First-principles data

According to r²SCAN, Cd2 Hg8 S5 Se3 Te2 in No. 5 has a density of 7.176 g/cm3, an average nearest-neighbor distance of 2.609 Å, a lattice constant a of 6.147 Å, a cell parameter along the b axis of 30.40 Å, a cell parameter along the c axis of 6.147 Å and a lattice angle β of the conventional cell of 90.00 deg.
According to r²SCAN, Hf1 Sc1 Zn3 Zr1 in No. 139 has a density of 7.806 g/cm3, an average nearest-neighbor distance of 2.857 Å, a lattice constant a of 4.664 Å, a cell parameter along the c axis of 19.98 Å, an average distance from Zr to its 8 nearest neighbors of 2.869 Å and an average distance from Hf to its 8 nearest neighbors of 2.869 Å.
At the GGA-PBEsol level, GdLuTi4Ir4 in Cmmm shows a density of 11.50 g/cm3, an average nearest-neighbor distance of 2.652 Å, a lattice constant a of 5.909 Å, a cell parameter along the b axis of 10.68 Å, a cell parameter along the c axis of 5.918 Å and an average distance from Gd to its 16 nearest neighbors of 3.307 Å.
According to r²SCAN, Cu2 Hg1 S3 Se1 Sn1 in No. 8 has a density of 5.825 g/cm3, an average nearest-neighbor distance of 2.369 Å, a lattice constant a of 7.998 Å, a cell parameter along the b axis of 8.000 Å, a cell parameter along the c axis of 6.811 Å and a lattice angle β of the conventional cell of 125.6 deg.
According to r²SCAN, Hf2 S3 Zr4 in No. 2 has a density of 7.557 g/cm3, an average nearest-neighbor distance of 2.580 Å, a lattice constant a of 6.054 Å, a cell parameter along the b axis of 6.054 Å, a cell parameter along the c axis of 6.653 Å and an average distance from Zr to its 3 nearest neighbors of 2.591 Å.
At the r2SCAN+D3(BJ) level, Br10 Hf1 I2 Ti3 in No. 8 (remark: doubtful) shows a density of 4.613 g/cm3, an average nearest-neighbor distance of 2.613 Å, a lattice constant a of 14.22 Å, a cell parameter along the b axis of 11.52 Å, a cell parameter along the c axis of 6.896 Å and a lattice angle β of the conventional cell of 118.8 deg.
At the GGA-PBEsol level, Mn2 Pb3 Sn1 in No. 42 shows a density of 11.03 g/cm3, an average nearest-neighbor distance of 2.840 Å, a lattice constant a of 5.519 Å, a cell parameter along the b axis of 9.555 Å, a cell parameter along the c axis of 9.711 Å and an average distance from Sn to its 15 nearest neighbors of 3.317 Å.
At the GGA-PBEsol level, Ge1 La8 P4 Se2 Si1 in No. 2 shows a density of 5.635 g/cm3, an average nearest-neighbor distance of 2.993 Å, a lattice constant a of 8.507 Å, a cell parameter along the b axis of 8.535 Å, a cell parameter along the c axis of 8.538 Å and an average distance from Ge to its 6 nearest neighbors of 3.052 Å.
At the GGA-PBEsol level, Co5 Ti1 in No. 8 shows a density of 8.674 g/cm3, an average nearest-neighbor distance of 2.414 Å and an average distance from Ti to its 12 nearest neighbors of 2.522 Å.
According to r²SCAN, Pb1 S6 Sn1 Sr4 in No. 5 has a density of 4.435 g/cm3, an average nearest-neighbor distance of 2.971 Å, a lattice constant a of 7.366 Å, a cell parameter along the b axis of 12.74 Å, a cell parameter along the c axis of 7.357 Å and a lattice angle β of the conventional cell of 109.5 deg.
According to r²SCAN, YLuS2Te in C2 has a density of 5.170 g/cm3, an average nearest-neighbor distance of 2.753 Å, an average distance from Lu to its 6 nearest neighbors of 2.795 Å and an average distance from Y to its 6 nearest neighbors of 2.831 Å.
According to r²SCAN, Au1 In1 N2 Sr2 in No. 99 has a density of 7.353 g/cm3, an average nearest-neighbor distance of 2.266 Å, an average In nearest-neighbor distance of 2.081 Å and an average Au nearest-neighbor distance of 2.106 Å.
At the GGA-PBEsol level, Cr3W3Pt2 in R32 shows a density of 16.28 g/cm3, an average nearest-neighbor distance of 2.462 Å, a lattice constant a of 6.803 Å, a cell parameter along the c axis of 8.383 Å, an average distance from Cr to its 14 nearest neighbors of 2.794 Å and an average distance from W to its 14 nearest neighbors of 2.808 Å.
According to r²SCAN, Al4 Ca2 Pd3 Pt3 in No. 65 has a density of 8.561 g/cm3, an average nearest-neighbor distance of 2.648 Å, a lattice constant a of 5.602 Å, a cell parameter along the b axis of 9.713 Å, a cell parameter along the c axis of 7.790 Å and an average distance from Pt to its 8 nearest neighbors of 2.667 Å.
According to r²SCAN, BaNi2P2O8 in R-3 has a density of 4.767 g/cm3, an average nearest-neighbor distance of 1.718 Å, a lattice constant a of 4.792 Å, a cell parameter along the c axis of 23.36 Å and an average distance from Ni to its 6 nearest neighbors of 2.056 Å. Measurements on it find a = 4.81, c = 23.22 Å (4.2 K).
According to r²SCAN, In2Bi2S2SeTe3 in Imm2 has a density of 6.671 g/cm3, an average nearest-neighbor distance of 2.904 Å, a lattice constant a of 4.308 Å, a cell parameter along the b axis of 5.876 Å, a cell parameter along the c axis of 23.08 Å and an average distance from In to its 6 nearest neighbors of 3.009 Å.